{"compound": "α-Al2O3", "system": "F on the O site adjacent to La on the Al site, charge 0, spin 1/2, about C1 symmetry, nucleus: O with 4 Al at 1.87 to 2.01 Å, 1.9 Å from the atom with the most spin", "method": "r2SCAN on HSE06 geometries", "remark": "this charge is never the stable one; in a test radical the isotropic part was over 25% off the all-electron value", "a_iso(¹⁷O) [MHz]": -63.8, "A_dip(¹⁷O) (A∥ = A_iso + 2A_dip) [MHz]": -5.01}
{"compound": "ZnGaInO4", "space_group": "P2/m", "system": "N on the O site adjacent to N on the O site, Ga and Zn ordered in rows, charge +2, spin 1, on the O site with 2 Ga and 2 Zn at a mean 1.99 Å and the O site with 3 In and 1 Zn at a mean 2.12 Å, about C1 symmetry, nucleus: O with 2 Ga at 1.85 to 2.13 Å and 2 Zn at 2.03 to 2.04 Å, 4.04 Å from the atom with the most spin", "method": "r2SCAN on HSE06 geometries", "remark": "the ground state is unsure; in a test radical the isotropic part was over 25% off the all-electron value", "a_iso(¹⁷O) [MHz]": -4.25, "A_dip(¹⁷O) (A∥ = A_iso + 2A_dip) [MHz]": -0.99}
{"compound": "HfSiO4", "space_group": "I41/amd", "system": "Si monovacancy, charge +2, spin 2, about Cs symmetry, nucleus: O with 2 Hf at 2.08 to 2.13 Å and 1 O at 2.20 Å, with the most spin", "method": "PBEsol on HSE06 geometries", "remark": "a lower, rearranged state exists; the state is in doubt", "a_iso(¹⁷O) [MHz]": -8.63, "A_dip(¹⁷O) (A∥ = A_iso + 2A_dip) [MHz]": -26.8, "e²qQ/h for ¹⁷O [MHz]": -11.9, "integrated spin magnetization in the atom's Voronoi volume [electrons]": 0.806}
{"compound": "monoclinic HfO2", "space_group": "P21/c", "system": "Zr on the Hf site adjacent to the O self-interstitial, charge -1, spin 1/2, about C1 symmetry, nucleus: O with 2 O at 2.03 to 2.31 Å, 2 Hf at 2.10 to 2.18 Å and 1 Zr at 2.35 Å, part of the defect and with the most spin", "method": "DD-PBE0 on HSE06 geometries", "remark": "this charge is never the stable one", "a_iso(¹⁷O) [MHz]": -53.2, "A_dip(¹⁷O) (A∥ = A_iso + 2A_dip) [MHz]": -95.7, "e²qQ/h for ¹⁷O [MHz]": -8.61, "integrated spin magnetization in the atom's Voronoi volume [electrons]": 0.588}
{"compound": "quartz (SiO2)", "space_group": "P3221", "system": "As on the Si site adjacent to S on the O site, charge 0, spin 1/2, about C1 symmetry, nucleus: O with 1 Si at 1.63 Å and 1 As at 1.79 Å, 4.02 Å from the atom with the most spin", "method": "DD-PBE0 on HSE06 geometries", "a_iso(¹⁷O) [MHz]": -103, "A_dip(¹⁷O) (A∥ = A_iso + 2A_dip) [MHz]": -32.0, "e²qQ/h for ¹⁷O [MHz]": -6.49, "integrated spin magnetization in the atom's Voronoi volume [electrons]": 0.180}
{"compound": "wurtzite ZnO", "space_group": "P63mc", "system": "Cu on Zn's site next to S on O's site, charge +1, spin 1, about Cs symmetry, nucleus: O with 4 Zn at 1.95 to 1.98 Å, 5.39 Å from the atom with the most spin", "method": "HSE", "a_iso(¹⁷O) [MHz]": -2.40, "A_dip(¹⁷O) (A∥ = A_iso + 2A_dip) [MHz]": -1.60, "e²qQ/h for ¹⁷O [MHz]": -0.55, "asymmetry of the EFG tensor": 0.03, "integrated spin magnetization in the atom's Voronoi volume [electrons]": 0.018, "site-projected net spin of s character (PAW sphere) [electrons]": 0.001}
{"compound": "ZrHfO4", "space_group": "Pc", "system": "Ti on the Hf site adjacent to H at an interstitial site, polar orthorhombic phase, Hf and Zr in alternate (001) planes, charge 0, spin 1/2, about C1 symmetry, nucleus: O with 1 Ti at 2.08 Å, 2 Zr at 2.13 to 2.24 Å and 1 Hf at 2.21 Å, 2.08 Å from the atom with the most spin", "method": "PBEsol on HSE06 geometries", "a_iso(¹⁷O) [MHz]": 3.23, "A_dip(¹⁷O) (A∥ = A_iso + 2A_dip) [MHz]": -2.46, "e²qQ/h for ¹⁷O [MHz]": -0.76, "integrated spin magnetization in the atom's Voronoi volume [electrons]": 0.020}
{"compound": "monoclinic ZrO2", "system": "Mn on the Zr site, charge +1, spin 2, about C1 symmetry, nucleus: O with 1 Mn at 2.05 Å and 2 Zr at 2.36 to 2.37 Å, 2.05 Å from the atom with the most spin", "method": "HSE", "a_iso(¹⁷O) [MHz]": -12.6, "A_dip(¹⁷O) (A∥ = A_iso + 2A_dip) [MHz]": -32.2, "e²qQ/h for ¹⁷O [MHz]": -13.6, "asymmetry of the EFG tensor": 0.49, "integrated spin magnetization in the atom's Voronoi volume [electrons]": 0.867, "site-projected net spin of s character (PAW sphere) [electrons]": 0.012}
{"compound": "rock-salt MgO", "system": "Zr on the Mg site, charge 0, spin 1, about D4h symmetry, nucleus: O with 5 Mg at 1.98 to 2.12 Å and 1 Zr at 2.28 Å, 2.28 Å from the atom with the most spin, mean of 2 alike", "method": "HSE", "a_iso(¹⁷O) [MHz]": -0.13, "A_dip(¹⁷O) (A∥ = A_iso + 2A_dip) [MHz]": 3.28, "e²qQ/h for ¹⁷O [MHz]": -0.13, "asymmetry of the EFG tensor": 0.00, "integrated spin magnetization in the atom's Voronoi volume [electrons]": 0.105, "site-projected net spin of p character (PAW sphere) [electrons]": 0.033}
{"compound": "antiferrodistortive TiSrO3", "system": "Co on the Ti site, charge -1, spin 2, about C1 symmetry, nucleus: O with 1 Co at 1.85 Å, 1 Ti at 2.05 Å and 3 Sr at 2.64 to 2.78 Å, 1.85 Å from the atom with the most spin", "method": "PBEsol on HSE06 geometries", "remark": "the ground state is unsure; some of the distortion may be the host's own", "a_iso(¹⁷O) [MHz]": -16.2, "A_dip(¹⁷O) (A∥ = A_iso + 2A_dip) [MHz]": -0.42, "e²qQ/h for ¹⁷O [MHz]": -1.24, "integrated spin magnetization in the atom's Voronoi volume [electrons]": 0.343}
{"compound": "zircon-type ZrSiO4", "system": "P on the Si site adjacent to H at an interstitial site, charge -1, spin 1/2, about C1 symmetry, nucleus: O with 1 P at 1.58 Å and 2 Zr at 2.25 to 2.36 Å, 2.36 Å from the atom with the most spin", "method": "PBEsol on HSE06 geometries", "remark": "this charge is never the stable one", "a_iso(¹⁷O) [MHz]": 2.34, "A_dip(¹⁷O) (A∥ = A_iso + 2A_dip) [MHz]": -1.04, "e²qQ/h for ¹⁷O [MHz]": -5.58, "integrated spin magnetization in the atom's Voronoi volume [electrons]": 0.027}
{"compound": "beta-Ga2O3", "space_group": "C2/m", "system": "vanadium on the Ga site, charge +1, spin 1/2, on the Ga site with 6 O at a mean 2.00 Å, about Cs symmetry, nucleus: O with 1 V at 1.87 Å and 2 Ga at 1.89 Å, 1.87 Å from the atom with the most spin", "method": "r2SCAN on HSE06 geometries", "remark": "in a test radical the isotropic part was over 25% off the all-electron value", "a_iso(¹⁷O) [MHz]": 7.21, "A_dip(¹⁷O) (A∥ = A_iso + 2A_dip) [MHz]": 2.01}
{"compound": "α-quartz GeO2", "space_group": "P3121", "system": "Hf on Ge's site next to Si on Ge's site, charge +1, spin 1/2, about C1 symmetry, nucleus: O with 1 Si at 1.60 Å and 1 Ge at 1.76 Å, 2.53 Å from the atom with the most spin", "method": "HSE", "remark": "HSE06, which gave the structure, may spread the hole too far", "a_iso(¹⁷O) [MHz]": -6.13, "A_dip(¹⁷O) (A∥ = A_iso + 2A_dip) [MHz]": -23.6, "e²qQ/h for ¹⁷O [MHz]": -5.80, "asymmetry of the EFG tensor": 0.88, "integrated spin magnetization in the atom's Voronoi volume [electrons]": 0.135, "site-projected net spin of s character (PAW sphere) [electrons]": 0.002}
{"compound": "bixbyite In2O3", "system": "Ti on the In site adjacent to the O self-interstitial, charge +2, spin 1/2, on the In site with 6 O at a mean 2.19 Å, about C1 symmetry, nucleus: O with 1 Ti at 1.92 Å and 3 In at 2.23 to 2.36 Å, 2.46 Å from the atom with the most spin", "method": "PBEsol on HSE06 geometries", "a_iso(¹⁷O) [MHz]": -0.76, "A_dip(¹⁷O) (A∥ = A_iso + 2A_dip) [MHz]": -8.01, "e²qQ/h for ¹⁷O [MHz]": 1.74, "integrated spin magnetization in the atom's Voronoi volume [electrons]": 0.052}
{"compound": "hexagonal La2O3", "system": "Ni on the La site, charge -2, spin 1/2, about C1 symmetry, nucleus: O with 1 Ni at 1.94 Å and 3 La at 2.37 to 2.43 Å, 1.94 Å from the atom with the most spin, mean of 2 alike", "method": "HSE", "a_iso(¹⁷O) [MHz]": -3.85, "A_dip(¹⁷O) (A∥ = A_iso + 2A_dip) [MHz]": -2.64, "e²qQ/h for ¹⁷O [MHz]": -2.55, "asymmetry of the EFG tensor": 0.36, "integrated spin magnetization in the atom's Voronoi volume [electrons]": 0.004}